{"formula": "U2SOTe2", "sg": "#115", "case": "superlattice, 1/1 stacking", "xc": "r2SCAN-L", "DOS within ~0.4 eV of E_F [states/eV per atom]": 0.828, "spin polarisation of the electronic states near the Fermi level [%]": 93.84, "largest local magnetic moment (spin contribution) [Bohr magnetons]": 2.073}